Calculated properties

NiK2Cl6 (Fm-3m)
functional: r2SCAN+rVV10 with independent particles and r2SCAN+rVV10's gap
electronic permittivity by independent particles: 5.92
spread of the onset of absorption between polarisations: 0.00 eV

AcOBr (P4/nmm)
functional: r2SCAN+rVV10
lowest optical vibration: 91 cm⁻¹
highest vibration at Γ, with the longitudinal shift: 505 cm⁻¹
total width of the hyperbolic ranges: 244 cm⁻¹
lowest polar vibration: 91 cm⁻¹

AgCs2Br4 (I4/mmm)
functional: r2SCAN, for the best-conducting or the mean polarisation
energy of the lowest plasmon for the best-conducting or the mean polarisation: 1.27 eV

Os3Ti2Hf (P-3m1)
functional: DFT-r2SCAN
magnetic moment: 0.0 μB/atom